DFT results

D019 YMg3, point defect Mn_Mg, 1-in-18 replacement
functional: r2SCAN
density of states within about 0.4 eV of the Fermi level: 0.700 states/eV per atom
spin polarisation near the Fermi level: -0.78 %
net spin moment of the cell: 3.66 μB
largest spin moment on one atom: 4.473 μB

TiMgN2(10-10) surface [R-3m], 3.5 Å thick film
functional: r²SCAN+D3(BJ)
surface energy: 2.78 J/m2

Nb4W2RuCu [R-3m]
functional: r2SCAN
lattice constant a: 4.505 Å
lattice constant c: 22.13 Å

Ni5Co3 [Cmmm]
functional: SOGGA
density of states within about 0.4 eV of the Fermi level: 1.245 states/eV per atom
spin polarisation near the Fermi level: -70.92 %
largest spin moment on one atom: 1.687 μB